Calculated properties

compound & space group & method & states at the Fermi level per eV per atom of its element (Ti 3d) & states at the Fermi level per eV per atom of its element (Fe 3d) & states at the Fermi level per eV per atom of its element (Al 3p) & states at the Fermi level per eV per atom of its element (Si 3p) \\
\hline
hexagonal Ti3FeAl3Si2 & P-62m & r2SCAN & 1.28 & 0.52 & 0.13 & 0.061 \\